Calculations on a chlorine interstitial (Clᵢ) in diamond (carbon) (charge state +1) with r2SCAN yield an on-site force constant of Cl (softest direction) of 17.6 eV/Å², an on-site force constant of Cl (intermediate direction) of 54.1 eV/Å² and an on-site force constant of Cl (stiffest direction) of 118 eV/Å².